Calculated properties

crystal & case & theory & remark & result \\
\hline
Al(CH$_{2}$CHCH$_{2}$)(CH$_{3}$)$_{2}$ adsorbed on CoAl(110) exposing both Al and Co atoms & - & r2SCAN+rVV10//rev-vdW-DF2 & the same calculation in rev-vdW-DF2 missed its lab check; a bond is so stretched that an adsorbate may be little more than its pieces; some starts fell apart, so it may be short-lived; the slab's lower magnetic state isn't used & binding energy to the surface (negative if bound) -2.95 eV; ΔE$_{f}$ (vs. Al(s), CH$_{4}$(g), H$_{2}$(g)) 2.09 eV \\
aqueous Si-N acid hydrolysis of Si(OH)$_{3}$-NH$_{2}$ (SiN cluster model) with H$_{3}$O⁺ & associative pathway, 4 additional explicit waters, etchant concentration 1 mol/L & ωB97M-V/SMD//B3LYP-D4 & this method missed its lab check; ωB97M-V's Si-N barriers are far below those from measured etch rates & gas-phase electronic term ΔE‡_gas of the Gibbs energy of activation at 25 °C 45.4 kJ mol⁻¹; implicit solvation contribution to the free energy barrier at 25 °C -12.2 kJ mol⁻¹; ΔZPVE term in ΔG‡ (25 °C) -7.3 kJ mol⁻¹; thermal enthalpy contribution to the Gibbs free energy of activation at 25 °C -1.5 kJ mol⁻¹; activation entropy term −TΔS‡ at 25 °C 3.8 kJ mol⁻¹ \\